DFT results

Calculations on P at the Si position complexed with B at the Si position in beta-Si3N4 (charge -1, spin 1/2, about C1 symmetry, nucleus: N with 1 P at 1.72 Å and 2 Si at 1.74 to 1.75 Å, 1.72 Å from the atom with the most spin) with HSE06 hybrid DFT (remark: this charge is never the stable one) yield a l = 1 component of the spin population in the atom's PAW sphere of 0.033 electrons.
With LAK on r²SCAN geometries, we obtain for a Ga atom (bonded to 4 O at 1.83 to 1.91 Å) in amorphous ternary oxide containing gallium and zinc in a mole ratio of 2 to 1 (quenched, defect-free, sample ID 1) (remark: such values missed their lab check; a learned potential made the glass) a ⁷¹Ga quadrupole coupling constant (C_Q) of -9.6 MHz.
Calculations on the B interstitial in rhombohedral Sb2Te3 with HSE06 hybrid DFT (remark: a lower state may be missing; this method missed its lab check) yield a lowest stable charge state of 0.00 e.
Calculations on one impact of a neutral 25 eV Ar atom on F-passivated 2×1 Si(100) surface with each dimer atom capped by a single F (incident along the normal, aimed at a point 0.1 Å from the middle of the widest gap between the top atoms, on a line that passes 1.89 Å from Si 1.2 Å below the top and 0.15 Å from Si 2.5 Å below the top, slab at 0 K, depths below the host's highest atom, negative above it) with r²SCAN molecular dynamics (remark: one trajectory, not a mean) yield a projectile kinetic energy at 37.6 fs of 16.37 eV, a projectile kinetic energy at 46 fs of 5.56 eV, a projectile kinetic energy at 130.5 fs of 0.08 eV, a projectile kinetic energy at 256.5 fs of 0.15 eV, a projectile kinetic energy at 424.5 fs of 0.02 eV and a projectile kinetic energy at 550.5 fs of 0.00 eV.